{"formula": "In3P2As", "sg": "P3m1, no. 156", "xc": "GFN1-xTB (tight binding)", "incompressibility [GPa]": 62}
{"formula": "NbMoRuCo", "sg": "Pmmm, no. 47", "xc": "PBEsol", "incompressibility [GPa]": 263}
{"formula": "Hf2Ge2PI", "sg": "P4mm, no. 99", "case": "lattice fixed to that of Hf2Si2PI", "xc": "PBE", "incompressibility [GPa]": 69}
{"formula": "Co3NiGeSi3", "sg": "R3, no. 146", "xc": "PET-OMat-S (machine-learned potential)", "incompressibility [GPa]": 190}
{"formula": "Nb2AsP", "sg": "P1, no. 1", "xc": "PET-MAD-S 1.6 (machine-learned potential)", "incompressibility [GPa]": 162}
{"formula": "MgCdHgSe3", "sg": "P3m1, no. 156", "xc": "LDA", "incompressibility [GPa]": 56}
{"formula": "Ag2AuIn3Sn2", "sg": "Pm, no. 6", "xc": "SevenNet-l3i5 (machine-learned potential)", "incompressibility [GPa]": 42}
{"formula": "HfTa3C4", "sg": "C2/m", "xc": "PET-OMat-S (machine-learned potential)", "incompressibility [GPa]": 291}
{"formula": "Sr2HfSnO6", "sg": "C2/m", "xc": "MACE-MPA-0 (machine-learned potential)", "incompressibility [GPa]": 150}
{"formula": "Zr3S5Se", "sg": "P3m1", "xc": "PBE+D3(BJ)", "incompressibility [GPa]": 39}
{"formula": "bcc niobium metal", "xc": "PBEsol", "incompressibility [GPa]": 188, "measured": "bulk modulus 170.2 GPa (298 K, isothermal)"}
{"formula": "MgHg3Se2Te2", "sg": "P3m1, no. 156", "xc": "PET-OMat-S (machine-learned potential)", "incompressibility [GPa]": 37}